crystal & case & theory & remark & shortest adsorbate–surface F–In distance [angstrom] & shortest adsorbate–surface H–F distance [angstrom] & shortest F-H···F hydrogen bond length, from surface H to acceptor F [angstrom] & largest Δd(F-H) on adsorption [angstrom] \\
\hline
HF on fluorinated cubic bixbyite In$_2$O$_3$(111) with F_br at 3.4 nm⁻² & coverage 0.56 per nm², intact & r²SCAN+rVV10 & partly dissociated, with a bond stretched by over 18%; at best metastable, as a reacted form is lower in r2SCAN+rVV10; a bond of the surface opens & 2.11 & 1.09 & 1.18 & 0.256 \\